{"compound": "LiPtScSi", "space_group": "F4̄3m", "system": "+2% biaxial strain in the (001) plane", "method": "r²SCAN", "mass per unit volume [g/cm³]": 7.596, "nearest-neighbor distance averaged over all atoms [Å]": 2.694, "minimum distance from Si to its nearest neighbors [Å]": 2.694, "longest Si bond length in the first coordination shell [Å]": 2.694, "out-of-plane strain ε_⊥ for the (001) orientation [%]": -2.036}
{"compound": "CuGa₂Ta", "space_group": "P4/mmm", "method": "PET-OMAD-S (machine-learned potential)", "mean atomic volume [Å3/atom]": 14.4}
{"compound": "BMg₃N₃", "space_group": "P6₃/mmc", "system": "+0.8% biaxial strain in the (10-10) plane", "method": "HSEsol", "theoretical lowest direct bandgap [eV]": 2.455}
{"compound": "Mn₂Sc₃Zn", "space_group": "P4/mmm", "method": "MACE-MPA-0 (machine-learned potential)", "heat of formation [eV per atom]": -0.11}
{"compound": "BeCdSi2P4", "space_group": "I-4", "method": "HSE06", "theoretical band-gap energy [eV]": 2.08}
{"compound": "Cd₃HgSe₃Te₂Zn", "space_group": "Cm", "method": "HSE06", "remark": "doubtful: it includes the strain energy of another functional's geometry", "alloy formation enthalpy from the Cm parent compounds Cd₃Zn₂Se₃Te₂ and Cd₃Hg₂Se₃Te₂ [meV/atom]": -1.556}
{"compound": "SrYIn4", "space_group": "I-4m2", "method": "r²SCAN", "lowest optical phonon frequency at Γ (imaginary shown as negative) [cm⁻¹]": -42.05}
{"compound": "CN₃Zr₄", "space_group": "R3̄m", "system": "at 3 GPa", "method": "r²SCAN", "DOS near E_F (about ±0.2 eV) [states/eV per atom]": 0.292}